Simulation summary

## Hf4S5SeTe2 (space group Pm, No. 6), two-dimensional (2D) nanosheet, 1 monolayer
HSE06+D3 results
computed smallest direct gap: 0.673 eV